Computed values

According to r2SCAN + a Boltzmann size-effect model, MoCo2B4 (Immm) ((110) top surface, current along [1-10], single crystal with fully diffuse surfaces) (remark: not checked against measurements; its bulk resistivity comes from a calculation that missed its lab check) has an electrical resistivity at T = 295 K for a square cross-section interconnect line with 5 nm width of 34.8 micro-ohm cm, an electrical resistivity at T = 295 K for a square cross-section interconnect line with 10 nm width of 22.1 micro-ohm cm and an electrical resistivity at T = 295 K for a square cross-section interconnect line with 20 nm width of 15.7 micro-ohm cm. According to r2SCAN + a Boltzmann size-effect model, delafossite platinum cobalt oxide (monocrystalline with (10-11) top facet, current flow along [-12-10], zero surface specularity) (remark: not checked against measurements; its bulk resistivity comes from a calculation that missed its lab check) has an electrical resistivity at T = 295 K for a square cross-section interconnect line with 5 nm width of 9.57 micro-ohm cm, an electrical resistivity at T = 295 K for a square cross-section interconnect line with 10 nm width of 6.38 micro-ohm cm and an electrical resistivity at T = 295 K for a square cross-section interconnect line with 20 nm width of 4.63 micro-ohm cm. According to r2SCAN + a Boltzmann size-effect model, Pd2In (Pnma) ((101) top surface, current along [010], single crystal with fully diffuse surfaces) (remark: not checked against measurements; its bulk resistivity comes from a calculation that missed its lab check) has an electrical resistivity at T = 295 K for a square cross-section interconnect line with 5 nm width of 28.1 micro-ohm cm, an electrical resistivity at T = 295 K for a square cross-section interconnect line with 10 nm width of 18.9 micro-ohm cm and an electrical resistivity at T = 295 K for a square cross-section interconnect line with 20 nm width of 14.3 micro-ohm cm. According to r2SCAN + a Boltzmann size-effect model, LuAlSi (#63) (single-crystalline, specularity parameter p = 0, average over crystal orientations) (remark: not checked against measurements; its bulk resistivity comes from a calculation that missed its lab check) has an electrical resistivity at T = 295 K for a square cross-section interconnect line with 5 nm width of 60.6 micro-ohm cm, an electrical resistivity at T = 295 K for a square cross-section interconnect line with 10 nm width of 38.5 micro-ohm cm, an electrical resistivity at T = 295 K for a square cross-section interconnect line with 20 nm width of 27.3 micro-ohm cm and an electrical resistivity at T = 295 K for a square cross-section interconnect line with 50 nm width of 20.6 micro-ohm cm.